First-principles data

crystal	space group	system	functional	remark	result
Ga2IrSc	-	(110) surface slab, film thickness ~8 Å, plane indexed on the ordered lattice, Y replacing the outermost Sc atoms	mBEEF	-	density of states within about 0.2 eV of the Fermi energy 0.557 states/eV per atom
Sn4Rh	Ccce, No. 68	(110) surface, film 11.1 angstroms in thickness	r2SCAN meta-GGA	-	density of states within about 0.2 eV of the Fermi energy 0.374 states/eV per atom
MoVAs4	Cm, No. 8	-	HSE12s	-	density of states within about 0.2 eV of the Fermi energy 0.327 states/eV per atom
YLaGeSe	R3m, No. 160	-	DFT (PBEsol)	-	density of states within about 0.2 eV of the Fermi energy 0.302 states/eV per atom; average band velocity magnitude at EF 3.703 10⁵ m/s; isotropic shear modulus μ (Hill approximation) 36.13 GPa; Young's modulus E in the Hill approximation 92.09 GPa; elastic stiffness c11 109.5 GPa; elastic stiffness c12 42.44 GPa
BaRh2In	R-3m	(11-20) surface, 9.2 Å film	r2SCAN+SOC	-	density of states within about 0.2 eV of the Fermi energy 0.599 states/eV per atom
ordered Mg0.2Zn0.8Zr	P4/mmm, No. 123	(101) surface, film 13.0 angstroms in thickness	DFT-LDA	-	density of states within about 0.2 eV of the Fermi energy 0.861 states/eV per atom
Cu2YMg2Ge2	R-3m, No. 166	(11-20) surface, film 6.3 angstroms in thickness	DFT (PBEsol)	doubtful: the cells may differ in a second way, such as a distortion that only some of them made, so their differences needn't come from the stated change	density of states within about 0.2 eV of the Fermi energy 0.488 states/eV per atom
Zn3NiZr4	P4/mmm, No. 123	-	r2SCAN meta-GGA	-	density of states within about 0.2 eV of the Fermi energy 0.802 states/eV per atom
NiPtFe4	-	(110) surface slab, film thickness ~8 Å, plane indexed on the ordered lattice	DFT (PBEsol)	-	density of states within about 0.2 eV of the Fermi energy 1.081 states/eV per atom; spin polarisation of the electronic states near the Fermi level -69.47 %; maximum spin magnetic moment on a single atom 2.917 μB
Al3MnY3Ge2	P-62m, No. 189	(10-10) surface, film 11.9 angstroms in thickness	DFT (PBEsol)	not the ground state	density of states within about 0.2 eV of the Fermi energy 0.646 states/eV per atom; spin polarisation of the electronic states near the Fermi level -44.71 %; maximum spin magnetic moment on a single atom 2.361 μB
Rh2SrAs2	I4/mmm, No. 139	(101) surface, film 19.1 angstroms in thickness	r2SCAN+SOC	-	density of states within about 0.2 eV of the Fermi energy 0.485 states/eV per atom
Al12Cr	Im-3, No. 204	(001) surface, film 7.5 angstroms in thickness	rVV10	-	density of states within about 0.2 eV of the Fermi energy 0.444 states/eV per atom; maximum spin magnetic moment on a single atom 1.064 μB
Al2Cu3Co2	R3m, No. 160	(11-20) surface, film 3.9 angstroms in thickness	DFT (PBEsol)	-	density of states within about 0.2 eV of the Fermi energy 0.846 states/eV per atom; spin polarisation of the electronic states near the Fermi level -36.82 %; maximum spin magnetic moment on a single atom 1.888 μB
Pd6BBi2	Fm-3m, No. 225	(111) surface, film 4.8 angstroms in thickness	vdW-DF	doubtful	density of states within about 0.2 eV of the Fermi energy 0.634 states/eV per atom
Sc3Pd2Zn	P4/mmm	(110) surface, 7.0 Å film	r2SCAN meta-GGA	doubtful	density of states within about 0.2 eV of the Fermi energy 0.702 states/eV per atom
Sc3Si	Pnma	(110) surface, 8.2 Å film	r2SCAN meta-GGA	-	density of states within about 0.2 eV of the Fermi energy 1.191 states/eV per atom